Computed values

BEEF-vdW gives Sb₂Se₂Te in C2/m (remark: doubtful: the gap is so narrow that the bands may be inverted) a hole eff. mass (directional harmonic avg.) of 0.326 mₑ. DFT (PBEsol) predicts that Ge₂NiTa₂Zr₄ in Amm2 has a V/N of 18.0 A^3/atom. r2SCAN meta-GGA gives a substitutional O impurity at the S site (O(S)) in BiRhS₂ in R3̄m (site fraction 1/14) a N(E) within ~0.4 eV of EF of 0.192 states/eV per atom. DFT (PBEsol) predicts that NbWMo2 in F-43m has a lowest optical phonon frequency at Γ (imaginary shown as negative) of 187.4 cm-1.